Computed values

At the RPBE on rescaled rev-vdW-DF2 geometries level, one Ga-for-Si substitution 1.9 Å deep in NbSi$_{2}$(10-12) with Si termination (remark: the same calculation in rev-vdW-DF2 missed its lab check on pure metals) shows a substitution energy (Ga taken from gaseous GaH3 minus 3/2 H2, Si returned to solid Si) of -0.35 eV and a segregation energy (from the like site 4.1 Å deep, negative if this site is favored) of 0.21 eV.
At the r2SCAN level, hexagonal Y$_{5}$Ge$_{3}$ [No. 193] shows a lattice constant a of 8.497 Å and a lattice constant c of 6.443 Å. Experimentally, it has a = 8.49, c = 6.36 Å (D8_8).
According to PBEsol ΔSCF on r2SCAN+rVV10 geometries, a surface O atom (bonded to 3 Ti; 2.5 Å below the surface's top heavy atom; one of 9 alike) of clean (001) face of TiO$_{2}$ in the anatase structure (remark: the real surface's full reconstruction is left out) has a core-level O 1s binding energy (from the vacuum level, calibrated to one measured line) of 535.51 eV.
At the ωB97M-V//ωB97X-D3(BJ) level, the gas-phase dissociation InCl2(NMe2)⁺ → InCl(NMe2) + Cl⁺ (remark: not checked against measurements) shows a dissociation energy at 0 K of 8.72 eV.
According to a mean-field microkinetic model on rev-vdW-DF2 (worse than guessing on published processes), thermal ALD of ruthenium films on the Ru(0001) substrate by sequential exposures to [Ru(acac)3] and N$_{2}$H$_{4}$ (doses: 10 Pa for 2 s then 100 Pa for 10 s, with 5 s purges, acac: acetylacetonate) (remark: this model missed its lab check; the model has no sink for the precursor's carbon, so any that stays limits growth; no growth of Ru, with solid C favoured; that may be false, as this functional puts deposition too far uphill; not yet steady) has a net Ru growth per cycle (100 °C) of 0.00 atoms/nm².
At the ωB97M-V/SMD//B3LYP-D4 level, the fourth transition state in the aqueous cleavage of the Si-O bond of SiF3-OSi(CH3)3 (a cluster model of a silylated oxide or low-k film) by water (helped by H3PO4) (3 further explicit waters, etchant at 1 mol/L, associative path; at this point: Si-O breaks) shows a Si-O Wiberg bond order (bond to the leaving group) of 0.26, an intrinsic atomic orbital charge on the central Si of 2.05 e and an intrinsic atomic orbital charge on the leaving O of -0.82 e.
According to rev-vdW-DF2, a bilayer of α-In2Se3-type Ga2S3 (fourfold side down) on α-In2Se3-type Ga2S3 (fourfold side up) in AcBbA BcCaB stacking (sites lettered from the bottom, anions in capitals) (remark: not checked against measurements; sensitive to the choice of valence shells) has an interlayer spacing between the facing atomic planes of 3.129 Å.
At the r2SCAN level, amorphous indium gallium oxide (In:Ga = 1:5 in atomic ratio) with interstitial chlorine (E$_{F}$ = E$_{CBM}$, with respect to ½Cl$_{2}$, site geometry at charge -1: chloride ion, d(Cl–Ga) = 2.38 and 2.56 Å) (remark: a learned potential made the glass; not checked against measurements; one site in one model; includes a lasting rearrangement of the glass) shows a formation energy (charge -1) of -0.88 eV.